Crystal  Space group  System  Theory  Remark  Result
gaseous TeH(iPr)  -  name: hydrido(isopropyl)tellurium  binary-encounter-Bethe (BEB) theory on Hartree-Fock orbitals with an ωB97M-V threshold  not checked against measurements  kiz (Maxwellian, Te = 2 eV) 8.3e-16 m³/s; kiz (Maxwellian, Te = 3 eV) 4.9e-15 m³/s; kiz (Maxwellian, Te = 5 eV) 2.5e-14 m³/s; kiz (Maxwellian, Te = 10 eV) 1.1e-13 m³/s
OH-terminated amorphous SiO2 (4.1 OH nm⁻²)  -  reaction O-H* + MoOF4 → O-MoOF3* + HF at a full inhibitor layer of (dimethylamino)trimethylsilane (bound by SiMe3(NMe2) + H* → SiC3H9* + C2H7N; 2.8 per nm²), 1.45 nm² cell, gas at 10 Pa  transition-state theory on optB88-vdW//r²SCAN+rVV10  not checked against measurements; an unconfirmed saddle; one patch of a glass that a learned potential made; the slab has a lower form; with estimated vibrations  log10[k(400 °C)/s⁻¹] for the adsorbed precursor state reacting 0.3
gaseous Ru(C6H6)(C4H6)  -  name: (benzene)(butadiene)ruthenium  ωB97M-V//ωB97X-D3(BJ)  not checked against measurements  vertical IP 6.83 eV; adiabatic ionization energy 6.26 eV
pair of neutral Be and Pb atoms in vacuum  -  lowest electronic state found, relative to the separate atoms  scalar-relativistic Hartree-Fock  not checked against measurements  pair interaction energy at an interatomic distance of 0.45 Å 760.2 eV; pair interaction energy at an interatomic distance of 0.5 Å 567.9 eV; pair interaction energy at an interatomic distance of 0.6 Å 338.4 eV; pair interaction energy at an interatomic distance of 0.7 Å 205.9 eV
ZnInGaO4  R3m  Ir on Zn's site  DD-RSH-CAM  -  full width at half maximum of the emission band at 300 K for electron capture at charge +3 0.81 eV
HF adsorbed on Rh(111) precovered with 11.9 O per nm²  -  1.01 nm² cell  rev-vdW-DF2  -  net charge of the adsorbed species by Bader analysis -0.02 e; adsorption-induced work function shift Δφ 0.24 eV; wavenumber of the stiffest harmonic adsorbate mode 3671 cm-1
intermediate in the aqueous cleavage of the Si-N bond of Si(NH2)-NH at a corner of the cage Si4(NH)6, whose other corners bear H (a cluster model of silicon nitride) by water (helped by H3PO4)  -  3 further explicit waters, etchant at 1 mol/L, associative path; at this point: adduct  ωB97M-V/SMD//B3LYP-D4  -  Si-N Wiberg bond order (bond to the leaving group) 0.45; intrinsic atomic orbital partial charge on the central silicon atom 1.69 e; IAO-derived partial atomic charge on the N being displaced -0.96 e; Wiberg bond index of the newly formed Si–O bond 0.41
amorphous Si4O5N2  -  one Ne atom, at one cell's lowest site, centred 2.85 Å from the nearest atom of the undisturbed glass, closest contact Ne to O 2.87 Å  PBE0-D3(BJ) on r²SCAN+rVV10 geometries  not checked against measurements; a learned potential made the glass  E(host + dissolved gas) − E(host) − E(free gas) -0.07 eV
bare Si(001) slab with the (2×1) reconstruction  -  band of the As-H stretch of AsH2 bonded to Si (the lower in wavenumber of 2 such; one mode per cell) at the reacting site after the step AsH3(g) → AsH2* + H* (at neighbouring atoms of two dimers in one row (bare Si and bare Ge)), 2.4 nm² cell  r²SCAN+rVV10  the product may have lower forms  harmonic frequency 2117 cm-1; Morse-corrected vibrational frequency 2033 cm-1; harmonic band position after H → D exchange 1507 cm-1
non-crystalline In–Ga–Zn oxide with [In]:[Ga]:[Zn] = 1:1:2  -  O atom (bonded to 2 In and 1 Ga; to 2 In, 1 Ga and 1 Zn without the defect; 2.78 Å from the defect) at an O vacancy holding one H (charge +1; as H on metal; the missing O was bonded to 1 In, 1 Ga and 2 Zn; nearest metals Zn at 2.0 Å, Zn at 2.0 Å, In at 2.2 Å, Ga at 2.5 Å and Zn at 3.4 Å)  LAK on r²SCAN geometries  such values missed their lab check; a learned potential made the glass  ¹⁷O C_Q 3.41 MHz
Hf4Al3  P6/mmm  r2SCAN structure  LAK  -  Fermi velocity averaged over the Fermi surface 5.64 ×10⁵ m/s
wurtzite GaN co-doped with Zn (25% of cation sites) and Nb (12.5% of cation sites)  -  stress-free, one quasi-random Ga30Zn12Nb6N48 cell, lowest unconstrained path found for polarization reversal in 48 formula units  HSE06 on r²SCAN+rVV10 geometries  not checked against measurements  energy barrier for polarization reversal 76.5 meV per formula unit
dissociative electron attachment to gas-phase CHBr yielding Br⁻ and CH  -  -  ωB97M-V//ωB97X-D3(BJ)  not checked against measurements; a ground state's spin is unsure  thermochemical onset at 0 K 0.08 eV
hexagonal Ru (elemental ruthenium)  P63/mmc  in hydrostatic tension  r²SCAN  not checked against measurements; approximate; only a few wavevectors were tested  σ_true at first loss of stability (by phonon softening) 44.3 GPa; mean engineering linear strain εc at which the lattice first becomes unstable 8.1 %
rutile tin(IV) oxide  P42/mnm  O vacancy, neutral  GGA-PBEsol  a lower structure may have been missed; this charge state may not be the stable one  radial distance r from the vacancy site to each of the 2 nearest Sn atoms 2.04 Å; distance of the 3rd closest tin atom from the vacancy center 2.07 Å; shortest vacancy–O distance 2.62 Å
gaseous n-C4F9⁺  -  singlet, cation of: nonafluorobutyl radical  ωB97X-D3(BJ)  -  vibrational zero-point energy 1.404 eV
tetragonal Zn2SnO4 (dizinc stannate)  P4122  Au-for-Zn substitution (Au_Zn), on the 4c site with 4 O neighbours at a mean 1.99 Å  HSE  the carriers may be the host's own; a charge may not be stable; a further charge may be stable  highest stable defect charge state 3 e
Ba-substituted polar orthorhombic ZrO2 with Ba on 3.12% of cation sites and 1.56% of the O sites vacant to compensate it  -  (111) film at -2% biaxial strain, one quasi-random Zr31BaO63 cell  GGA-PBEsol  not checked against measurements  cell parameter a 5.231 Å; lattice constant b 5.017 Å; cell length c 5.060 Å
a-SiO_x with x = 1.5 (simulation cell: Si44O66)  -  reaction Si-Si + NH3 → Si-NH2 + H-Si of one molecule with one Si-Si bond, at one 2.29 Å bond picked as typical, with the attacked Si bonded to 2 O and 2 Si, and the leaving Si to 1 O and 3 Si at angles of 101°, 104° and 110° to the bond  rev-vdW-DF2 on r²SCAN+rVV10 geometries  barely checked against measurements; the glass is a bond-switching model; other bonds change too; probably about 0.2 eV too low, to judge by coupled cluster on molecules  relative TS energy ΔETS (w.r.t. the gas-phase reactant and guest-free glass) 2.57 eV; E_act with respect to the molecule's most favorable state next to the bond 3.14 eV
solid Ce(C5HMe4)3 (C5HMe4 has SMILES Cc1c(C)c(C)[cH-]c1C)  -  molecular crystal, space group R-3, 2 formula units per primitive cell  rev-vdW-DF2  this method missed its lab check on differences between like compounds  zero-point energy change on sublimation -3.5 kJ mol⁻¹
amorphous In-Ga-Zn oxide (In:Ga:Zn = 1:3:2)  -  H atom (neighbours Ga at 1.56 Å (which has 3 O), Zn at 1.84 Å (4 O); nearest O at 2.58 and 2.62 Å) at an O vacancy holding one H (charge +1; as H on metal; the missing O was bonded to 2 Ga and 1 Zn; nearest metals Ga at 1.7 Å, Zn at 1.9 Å, Ga at 2.1 Å, Ga at 2.9 Å and In at 3.5 Å)  HSE06 on r²SCAN geometries  such values missed their lab check, which had only other elements; a learned potential made the glass  ²H quadrupole coupling C_Q (eQV_zz/h) 0.091 MHz; quadrupolar asymmetry 0.17
non-crystalline In–Ga–Zn oxide with [In]:[Ga]:[Zn] = 1:3:6  -  O atom (bonded to 1 In and 3 Zn; 2.68 Å from the defect) at interstitial H (charge -1; as H on metal; nearest metals Ga at 1.6 Å, Zn at 1.9 Å, Zn at 2.6 Å, Ga at 2.7 Å and Ga at 3.1 Å)  LAK on r²SCAN geometries  such values missed their lab check; a learned potential made the glass; usually not the lowest form at this charge  ¹⁷O C_Q 2.14 MHz
gas-phase reaction HfCl3(NEt2) → HfHCl3 + EtN=CHMe  -  -  ωB97M-V//PBE0-D3(BJ)  not checked against measurements  reaction enthalpy change, ΔH_rxn (298 K) 207.2 kJ mol⁻¹; G(products) − G(reactants) at 298 K and 1 bar 154 kJ mol⁻¹; G(products) − G(reactants) at 500 K and 1 bar 115 kJ mol⁻¹; G(products) − G(reactants) at 700 K and 1 bar 76 kJ mol⁻¹
MgO(100), initially unterminated, after 5.7 O/nm² were exchanged for 2 F each  -  reaction O(surface) + F2(g) → 2 F(surface) + 1/2 O2(g), 1.41 nm² cell  HSE06//r²SCAN+rVV10  not checked against measurements; a rebuilt layer, which a real surface needn't reach  average ΔE of reaction over the coverage range from zero to the present coverage -5.43 eV
aqueous cleavage of the Si-O bond of Si(C2H5)(OH)2-OSiH3 (a cluster model of a low-k film or a silane's monolayer) by water  -  3 further explicit waters, in pure water, associative path  ωB97M-V/C-PCM//B3LYP-D4  this method missed its lab check  free energy of the pre-reaction complex with respect to the isolated reactants at 25 °C 13.3 kJ mol⁻¹; free energy of the adduct intermediate relative to the isolated reactants at 25 °C 116.7 kJ mol⁻¹; ΔG(separated reactants → product complex) at 25 °C 32.3 kJ mol⁻¹
breakup of the free negative ion PbI2⁻ into PbI and I⁻ fragments  -  -  ωB97M-V//ωB97X-D3(BJ)  not checked against measurements  dissociation energy (T = 0 K) 1.27 eV
step with initial state cyclo[CCCCH(O)CHCH]* and final state CCHCHCH(O)CC* on Mo (321)  -  -  harmonic transition-state theory on optB88-vdW//rev-vdW-DF2  the same calculation in rev-vdW-DF2 missed its lab check on barriers; the barrier may be too low, as DFT didn't follow the whole path  log10 of the rate constant of the forward reaction in s⁻¹ at 200 °C 5.9; log10 of the rate constant of the forward reaction in s⁻¹ at 300 °C 7.1; log10 of the rate constant of the forward reaction in s⁻¹ at 400 °C 8.0; log10 kr (s⁻¹) for the reverse reaction at 300 °C 2.1
amorphous phase of HfO2  -  one N2 molecule, at one cell's bottleneck, centred 1.68 Å from the nearest atom of the undisturbed glass, closest contact N to O 1.74 Å  r²SCAN+rVV10  not checked against measurements; a learned potential made the glass; for the intact gas, which may also react with the glass; the gas reacts beyond the saddle; the gas is partly an ion, which semilocal DFT favours; a lower path may be missing  energy barrier for permeation from the gas phase to the highest saddle point on the most favourable path through the glass 4.83 eV; diffusion activation energy ED (maximum along the most favourable pathway through the glass, measured from the most stable site) 4.35 eV; zero-point contribution to the permeation barrier 0.08 eV
C14 ReBe2  -  (11-20) top surface, current in that plane and perpendicular to [0001], single crystal with fully diffuse surfaces  r²SCAN + a Boltzmann size-effect model  not checked against measurements; its bulk resistivity comes from a calculation that missed its lab check  ρ_film (5 nm, 295 K) 27.8 μΩ cm; ρ_film (10 nm, 295 K) 22.5 μΩ cm; ρ_film (20 nm, 295 K) 19.8 μΩ cm
the gas-phase dissociative ionization e⁻ + TeBr4 → TeBr3 + Br⁺ + 2 e⁻  -  -  B2GP-PLYP-D3(BJ)//ωB97X-D3(BJ)  not checked against measurements  thermochemical onset at 0 K 13.49 eV
non-crystalline In–Ga–Zn oxide with [In]:[Ga]:[Zn] = 1:4:1  -  O atom (bonded to 2 Ga and 1 Zn; 1.58 Å from the defect) at an O vacancy holding two H (charge +2; as one H on metal and a hydroxyl; the missing O was bonded to 1 In and 2 Ga; nearest metals Ga at 1.6 Å, Ga at 2.0 Å, In at 2.6 Å, Ga at 3.2 Å and Ga at 3.3 Å)  r²SCAN  not checked against measurements; a learned potential made the glass; without the cell's charged background, about 0.2 eV higher per unit of positive charge; with the core hole its sign may differ  initial-state O 1s core-level binding energy shift relative to the O average in the defect-free film 0.38 eV; initial-state O 1s core-level binding energy shift relative to the same atom in the defect-free structure 0.36 eV
wurtzite GaN alloyed with Sc at 16.7% of cation sites, with Sc filling contiguous (0001) planes in turn  -  stress-free, Ga40Sc8N48 cell  r²SCAN  not checked against measurements  longitudinal bulk acoustic wave velocity along the c axis, open circuit 7.83 km s⁻¹